Simulation summary

Compound, Case, Functional, Remark, Quadrupole coupling C_Q of ¹⁷O [MHz], Field-gradient asymmetry η
a-InGaZnO₄ cooled at a rate of 270 × 10¹² K/s, "O atom (bonded to 3 In and 1 Zn; to 2 In and 2 Zn without the defect; 3.78 Å from the defect) at an O vacancy (charge +2; the missing O was bonded to 1 In, 1 Ga and 2 Zn; nearest metals Zn at 1.6 Å, In at 2.3 Å, Zn at 2.3 Å, Ga at 2.7 Å and In at 3.4 Å)", DFT (r2SCAN), such values missed their lab check; a learned potential made the glass, 3.16, 0.87